First-principles data

MoN in P63/mmc, Mn replacing Mo (Mn_Mo) (site 1 of 2), under -0.8% of biaxial strain in the (0001) plane, 1 in 16
functional: DFT (r2SCAN)
density of states within about 0.4 eV of the Fermi energy: 0.365 states/eV per atom
spin polarization around the Fermi energy: 10.52 %
cell spin magnetic moment: 3.408 μ_B
largest local magnetic moment (spin contribution): 3.377 μ_B

Nb4C3N in Fmm2, neutral C vacancy defect (Vac_C) (site 1 of 2), 24-atom cell
functional: DFT (PBE)
density of states within about 0.4 eV of the Fermi energy: 0.586 states/eV per atom

Sr2CuO2I2, La replacing Sr (La_Sr) in a sheet, 25% La
functional: DFT (PBEsol)
density of states within about 0.4 eV of the Fermi energy: 0.088 states/eV per atom

AgCd2AlTe4 in Pmm2, neutral native Al interstitial (Al_i), 32-atom cell
functional: r2SCAN+rVV10
density of states within about 0.4 eV of the Fermi energy: 0.114 states/eV per atom